When monoclinic H1 I1 Na2 O1 (P2_1/m, monoclinic) is calculated with r2SCAN meta-GGA, the energy separation between the two highest valence bands is 0.03 eV. We ran r2SCAN meta-GGA on monoclinic Lu6 O17 Si4 (P2/c, monoclinic) and found that its energy separation between the two highest valence bands is 0.19 eV. When monoclinic Mg3 Mo1 N4 (C2/m, monoclinic) is calculated with r2SCAN meta-GGA, the energy separation between the two highest valence bands is 0.36 eV. When tetragonal Ag2 Ba1 Se4 Si1 (I-42m, tetragonal) is calculated with r2SCAN+rVV10, the energy separation between the two highest valence bands is 1.35 eV. When trigonal Hf2 O9 Sr3 Ti1 (P-3m1, trigonal) is calculated with r2SCAN meta-GGA, the energy separation between the two highest valence bands is 0.00 eV. We ran r2SCAN+rVV10 on monoclinic C9H9F3N2O3S (P2_1, monoclinic) and found that its energy separation between the two highest valence bands is 0.00 eV. When monoclinic C8H16HgN6S2 (C2/c, monoclinic) is calculated with r2SCAN+rVV10, the energy separation between the two highest valence bands is 0.00 eV. We ran r2SCAN+rVV10 on orthorhombic Cs3 Sb1 Se4 (Pnma, orthorhombic) and found that its energy separation between the two highest valence bands is 0.00 eV. We ran r2SCAN+rVV10 on triclinic C13H18N2O6 (P-1, triclinic) and found that its energy separation between the two highest valence bands is 0.19 eV. When orthorhombic Ba3 O6 Y2 (Pbam, orthorhombic) is calculated with r2SCAN meta-GGA, the energy separation between the two highest valence bands is 0.00 eV. We ran r2SCAN meta-GGA on monoclinic Cs1 Er1 O12 P4 (P2_1/c, monoclinic) and found that its energy separation between the two highest valence bands is 0.00 eV. We ran r2SCAN meta-GGA on cubic As1 Rh1 Se1 (P2_13, cubic) and found that its energy separation between the two highest valence bands is 0.13 eV.